DFT results

compound  case  functional  remark  Ead (negative = bound) [eV]
O₂ on Ru(0001) with 1.3 cod nm⁻² preadsorbed  1.59 nm² cell, cod: 1,5-cyclooctadiene  optB88-vdW//rev-vdW-DF2  the same calculation in rev-vdW-DF2 missed its lab check on clean surfaces; an adsorbed state may be short-lived; it may split as it lands  -2.21